First-principles data

Rb2CuNiCl6 in #164 ((0001)-plane biaxial strain: +2%) was studied in r²SCAN (remark: doubtful), where its spin polarisation near the Fermi level equals -100 %.
Within r2SCAN+rVV10, pyrite-type manganese ditelluride (remark: doubtful: differences from other cells or methods may come from unequal k-meshes, smearings or other settings) is found to have a spin polarisation near the Fermi level of -60.17 %.
Within optPBE-vdW, NiPtBi2O8 in #10 is found to have a spin polarisation near the Fermi level of -5.87 % and a largest spin moment on one atom of 0.797 μB.
MnPdNi4 in #216 (FM configuration) was studied in BEEF-vdW (remark: doubtful), where its spin polarisation near the Fermi level equals -50.58 %.
Within GGA-PBEsol, MnFe8Pt2Pd in #38 (remark: not the ground state) is found to have a spin polarisation near the Fermi level of -25.40 % and a largest spin moment on one atom of 3.114 μB.
Within GGA-PBEsol, Fe3Pt2Pd5 in #123 (keeping the Fe3Pt2Ni5 lattice) is found to have a spin polarisation near the Fermi level of -1.66 %, a largest spin moment on one atom of 2.587 μB and an orbital moment of the most magnetic element of 0.052 μB.
Within MS-PBEl, Cs2KTiF6 in #225 is found to have a spin polarisation near the Fermi level of 100 % and a largest spin moment on one atom of 0.923 μB.
NbMoTi2O8 in #21 ((001)-plane biaxial strain: -4.5%) was studied in GGA-PBEsol, where its spin polarisation near the Fermi level equals 10.36 % and its largest spin moment on one atom equals 1.233 μB.
Within GGA-PBEsol, Mn3Pd3Pt2Ni2 in #99 is found to have a spin polarisation near the Fermi level of -3.00 % and a largest spin moment on one atom of 3.769 μB.
Within GGA-PBEsol, FeCoMn2 in #47 (keeping the FeCoPt2 lattice) (remark: doubtful) is found to have a spin polarisation near the Fermi level of -11.09 % and a largest spin moment on one atom of 3.061 μB.
Within vdW-DF2, Hf2TaVS8 in #156 (keeping the Hf2TaZrS8 lattice) is found to have a spin polarisation near the Fermi level of 51.54 % and a largest spin moment on one atom of 1.269 μB.
Within r²SCAN, MnFe3Pd3Ni in #25 ((001)-plane biaxial strain: +1.6%) is found to have a spin polarisation near the Fermi level of -57.28 %, a largest spin moment on one atom of 3.915 μB, an energy relative to the unstrained cell of 6.546 meV/atom and a mean in-plane stress, positive in tension of 4.777 GPa.
Within GAM, PbSrCrSnO6 in #216 (keeping the BaSrCrSnO6 lattice) is found to have a spin polarisation near the Fermi level of 100 % and a largest spin moment on one atom of 2.320 μB.
Within r²SCAN, CoAg3Al3 in #160 (remark: doubtful) is found to have a spin polarisation near the Fermi level of -16.50 %.
HfVSe2Te2 in #8 was studied in MS-PBEl, where its spin polarisation near the Fermi level equals 48.93 % and its largest spin moment on one atom equals 1.612 μB.
MnCo2Pb in #225 (under uniaxial strain of +1.5% in the [001] direction) was studied in GGA-PBEsol (remark: doubtful), where its spin polarisation near the Fermi level equals 46.16 %.
Co3AsO8 in #166 (under 20 GPa pressure) was studied in r²SCAN, where its spin polarisation near the Fermi level equals -92.26 % and its largest spin moment on one atom equals 0.527 μB.
Within r2SCAN-L, TaNi7 in #225 (under uniaxial strain of -1.5% in the [110] direction) (remark: doubtful) is found to have a spin polarisation near the Fermi level of -51.08 % and a largest spin moment on one atom of 0.786 μB.
MnTiVO4 in Cm (+1.6% biaxial strain in the (010) plane) was studied in v2-sregTM, where its spin polarisation near the Fermi level equals -27.98 % and its largest spin moment on one atom equals 4.256 μB.
Within TM, Pt7Co4 in #2 is found to have a spin polarisation near the Fermi level of -40.09 % and a largest spin moment on one atom of 2.007 μB.
Mn2Fe5Pd in Imm2 was studied in HSE (remark: not the ground state), where its spin polarisation near the Fermi level equals -43.44 % and its largest spin moment on one atom equals 3.134 μB.
Within SCAN+rVV10, Ni2Cu3 in #71 ((100)-plane biaxial strain: +1%) (remark: doubtful) is found to have a spin polarisation near the Fermi level of -56.85 %.
Ti3MnFe2 in P4/mmm was studied in TM, where its spin polarisation near the Fermi level equals -45.38 %.
Within r²SCAN, CsIrF6 in #166 (under uniaxial strain of +0.75% in the [0001] direction) is found to have a spin polarisation near the Fermi level of -100 %, a largest spin moment on one atom of 1.296 μB, an energy relative to the unstrained cell of -0.093 meV/atom and a uniaxial stress, positive in tension of 0.238 GPa.